{"compound": "orthorhombic Ba3Zn9Ga2", "space_group": "Immm, #71", "method": "r²SCAN", "mean Bader charge (Ba) [e]": 1.20, "mean Bader charge (Zn) [e]": -0.36, "mean Bader charge (Ga) [e]": -0.20}
{"compound": "orthorhombic Mg2Al4Si5O18", "space_group": "Cccm, #66", "method": "r²SCAN", "mean Bader charge (Mg) [e]": 1.78, "mean Bader charge (Al) [e]": 2.58, "mean Bader charge (Si) [e]": 3.35, "mean Bader charge (O) [e]": -1.70}
{"compound": "monoclinic CsAuCl4", "space_group": "C2/c, #15", "method": "r2SCAN+rVV10", "mean Bader charge (Cs) [e]": 0.88, "mean Bader charge (Au) [e]": 0.84, "mean Bader charge (Cl) [e]": -0.43}
{"compound": "Cu4Au3", "space_group": "I4/mmm", "method": "r²SCAN", "mean Bader charge (Cu) [e]": 0.23, "mean Bader charge (Au) [e]": -0.31}
{"compound": "SrIr2Ga2B", "space_group": "P4/mmm", "method": "r²SCAN", "mean Bader charge (Sr) [e]": 1.36, "mean Bader charge (Ir) [e]": -0.80, "mean Bader charge (Ga) [e]": 0.13, "mean Bader charge (B) [e]": -0.01}
{"compound": "trigonal NaCaMoF6", "space_group": "P-31c, #163", "method": "r2SCAN+U", "mean Bader charge (Na) [e]": 0.92, "mean Bader charge (Ca) [e]": 1.69, "mean Bader charge (Mo) [e]": 2.15, "mean Bader charge (F) [e]": -0.79}
{"compound": "monoclinic Ti3SnO7", "space_group": "P21/m, #11", "method": "r²SCAN", "mean Bader charge (Ti) [e]": 2.34, "mean Bader charge (Sn) [e]": 1.49, "mean Bader charge (O) [e]": -1.22}
{"compound": "KNa3Tl2I6", "space_group": "C2/m", "method": "r2SCAN+rVV10", "mean Bader charge (K) [e]": 0.82, "mean Bader charge (Na) [e]": 0.87, "mean Bader charge (Tl) [e]": 0.59, "mean Bader charge (I) [e]": -0.77}